DFT results

Calculations on a neutral F vacancy in Cs2BiF6 [P-3m1] (27-atom cell, from the pure elements) with PBEsol (remark: doubtful: a missing or small moment may come from starting with too little spin, or none) yield an energy of formation of 1.5 eV.

Calculations on the (110) surface of SrGeF6 [Fm-3m] (14.9 Å film) with HISS yield a computed E_gap of 8.1 eV.

Calculations on a (110)-oriented CGe2 surface [No. 141] (d_slab = 14.7 Å) with r2SCAN yield an average nearest-neighbor distance of 1.979 Å, a distance between the top and bottom atomic planes of the slab of 13.42 Å and a separation of the closest pair of atoms of 1.825 Å.

Calculations on the point defect V(Ba) (q = 0) (site 2 of 2) in Ba3LiO9Ru2 [No. 164] (30-atom supercell, referenced to the pure elements) with r2SCAN yield an energy of formation of 7.9 eV.

Calculations on Nb4Ti4Zn [No. 139] with vdW-DF3-opt2 yield a N(E) within ~0.4 eV of E_F of 1.288 states/eV per atom.

With PBEsol, we obtain for the point defect Ga(Si) (site 3 of 3) in CGeSiSn [No. 8] (16.7% Ga doping) a N(E) within ~0.4 eV of E_F of 0.137 states/eV per atom.

With r²SCAN+D3(BJ), we obtain for YZr2N3 [I4/mmm] a N(E) within ~0.2 eV of E_F of 0.257 states/eV per atom.

Calculations on a (010)-oriented Rh2Sc7Se2 surface [No. 44] (d_slab = 21.0 Å) with vdW-DF3-opt2 (remark: doubtful: it includes the strain energy of another functional's geometry) yield a specific surface energy of 1.9 J m⁻².

Calculations on the point defect V(Cu) (q = 0) (site 1 of 3) in CaCu12 [No. 12] (periodic cell with 26 atoms) with r2SCAN yield a mean outward displacement of first-shell atoms from the defect site of -0.042 Å and a maximum displacement of a host atom from its unrelaxed position of 0.114 Å.

Calculations on the (11-20) surface of TiS [P63/mmc] (11.2 Å film) with PBEsol yield a N(E) within ~0.2 eV of E_F of 0.776 states/eV per atom.

With PBEsol, we obtain for FNbO3Rb2 [No. 107] (remark: without LO-TO splitting) a top zone-centre optical mode of 781 cm⁻¹.

Calculations on a (001)-oriented Ag2Gd surface [No. 139] (d_slab = 13.9 Å) with r2SCAN yield a specific surface energy of 1.2 J m⁻².